Mo₄SbTe₇ (space group C2/m) by r2SCAN+rVV10 => formation energy from the elements -0.21 eV/atom
Zn₂Rh₃O₈ (space group R3̄m) by a learned potential, on slabs that it relaxed and DFT didn't => area-weighted surface energy of the Wulff shape (MLIP-relaxed slabs, no DFT relaxation) 0.86 J m-2, percentage area of the dominant form in the equilibrium habit, from slabs optimised with a machine-learned interatomic potential and not DFT 59 %, flatness of the Wulff polyhedron based on surface slabs relaxed only with a machine-learned force field 1.59, equilibrium morphology elongation (slabs optimised with an ML potential, not with DFT) 1, Wulff shape sphericity (MLIP-relaxed slabs, no DFT relaxation) 0.81
Li₂Ni₃₁O₃₂ (space group Cmmm) by r2SCAN+U => total magnetic moment per atom 0.03 Bohr magnetons per atom
Be2Ge2AsP3 (space group C2), B on Ge's site by the study of a defect (r2SCAN, against HSE06's band edges) => energy of formation of the defect with the Fermi energy at the gap centre, in the growth limit that favours it 0.84 eV
ZrNiPd₂ (space group P6₃/mmc) by DFT-r2SCAN => formation energy from the elements -0.67 eV/atom
B1 hafnium nitride, neutral N vacancy defect by DFT-r2SCAN => total magnetic moment difference (cell with one vacancy minus perfect cell) 0.00 μB
Pt₃Ag₂Au₄ (1 3 1̄) surface (space group C2/m) by r2SCAN+rVV10 => work function 5.25 eV
MnAg₃In₂ (011̄2) surface (space group P3̄m1) by RPBE => energy of hydrogen adsorption with the revised Perdew–Burke–Ernzerhof (RPBE) functional 0.26 eV, RPBE-calculated adsorption energy E_ads for CO -0.77 eV, RPBE adsorption energy difference ΔE_H − ΔE_CO 1.03 eV
Hf₂PbB₃ (space group P3̄m1) by DFT-r2SCAN => formation energy from the elements -0.78 eV/atom
Ba₇Ca₁₆HgBr₄₈ (space group Cm) by r2SCAN0 => mean atomic volume 36.6 Å³ per atom
Pt₂B (space group R3m) by DFT-r2SCAN => computed E_gap 0.00 eV
InAl4Sb5 (space group Imm2) by HSE06 with spin-orbit coupling => minimum direct gap minus fundamental gap from HSE06 with spin-orbit coupling 0.21 eV, E_g(HSE06) − E_g(HSE06+SOC) 0.20 eV